rev-vdW-DF2 predicts that Hg2Sn4Se5Te [P3m1] has a DOS within ~0.4 eV of EF of 0.377 states/eV per atom.
DFT (r2SCAN) gives GeSiCSn [No. 160] a formation energy per atom of 0.3 eV per atom.
PET-OMAD-S (machine-learned potential) predicts that KGaSe2 [No. 15] (+1.6% biaxial strain in the (001) plane) has a V/N of 30 Å^3/atom.
DFT (r2SCAN) predicts that Mg2ZnP2 [P3m1] (on the lattice of Mg2ZnAs2) has a calculated energy band gap of 1.3 eV.
hybrid DFT (HSE06) predicts that ScRhAg2 [No. 139] (remark: doubtful: it includes the strain energy of another functional's geometry) has a formation energy per atom of -0.5 eV per atom.
DFT (r2SCAN) predicts that ZrGeSb [No. 129] has an a of 3.824 Å, a lattice parameter c of 8.696 Å, a theoretical density of 7.460 g/cm3, an average nearest-neighbour interatomic distance of 2.853 Å, a min. Ge–1NN distance of 2.704 Å and a maximum first-shell Ge–neighbour separation r_max of 2.892 Å.
DFT-PBEsol gives KYLuF7 [No. 38] a me* of 0.58 m0.
DFT-PBEsol predicts that La2LuAlS6 [No. 146] has a bulk modulus K of 57 GPa.
PET-OMat-S (machine-learned potential) gives LaYCo [No. 71] (at 6 GPa) a lowest zone-center optical phonon frequency (negative if imaginary) of 22.65 1/cm.
SevenNet-0 (machine-learned potential) predicts that Ta6ZnGa2Al3 [No. 5] has a V/N of 17 Å^3/atom.
r²SCAN+D3(BJ)-ATM+SOC predicts that Sr2SbAsH2 [No. 6] has an enthalpy of mixing ΔH_mix from the P21/m end members SrAsH and SrSbH of 20.66 meV per atom.
hybrid DFT (HSE06) predicts that ordered AlP0.5Sb0.5 [No. 156] (+1.5% uniaxial strain along [11-20]) has a calculated minimum direct band gap of 0.814 eV.
DFT (LDA) predicts that CaSnSe2 [No. 166] (remark: without LO-TO splitting) has a highest phonon wavenumber at q = 0 (without LO–TO splitting) of 216 1/cm.
When BeSe (zincblende, F-43m) is measured, the smallest direct gap is 5.5 eV (direct gap at zone centre). DFT-PBEsol gives beryllium selenide [No. 136] a calculated minimum direct band gap of 3.287 eV.
r²SCAN+rVV10 gives SrGe2Br6 [No. 12] an average Br-site bond length (3 nearest neighbors) of 2.893 Å.
DFT-PBEsol predicts that BaPbCu4O6 [No. 12] has a V/N of 14 Å^3/atom.
mBEEF gives ordered BeGeP1.5Sb0.5 [No. 5] a calculated energy band gap of 0.8 eV.
PET-OMat-S (machine-learned potential) gives IrRhCdIn [F-43m] a V/N of 17 Å^3/atom.
DFT (r2SCAN) gives AgZnInS3 [No. 8] a V/N of 23 Å^3/atom.
DFT (LDA) gives CaZrHf2O7 [No. 5] (+2% biaxial strain in the (001) plane, other dimensions held) a calculated energy band gap of 4.3 eV.
MACE-MPA-0 (machine-learned potential) gives Co2HfGa [No. 123] (+1.5% biaxial strain in the (001) plane) (remark: without LO-TO splitting) a highest phonon wavenumber at q = 0 (without LO–TO splitting) of 185 1/cm.
r²SCAN+SOC gives Ge2Sn5C [No. 38] a calculated energy band gap of 0.0 eV.
r²SCAN+rVV10 predicts that RuCoNiAl3 [P4mm] has a V/N of 12 Å^3/atom.
BEEF-vdW gives W3Rh [Fm-3m] a formation energy per atom of 0.2 eV per atom.